DFT results

With LDA, we obtain for Pt on the Ni site (PtNi) in delta-Al3Ni2 (P-3m1) (1 of 12 replaced) (remark: doubtful: it includes the strain energy of another functional's geometry) a ΔE_sub of -0.76 eV.
With OFR2, we obtain for Ge substituting for Si (site 2 of 3) in Ca2Pt3PdSi4 (C222) (1 in 12) (remark: doubtful: it includes the strain energy of another functional's geometry) a ΔE_sub of 0.42 eV.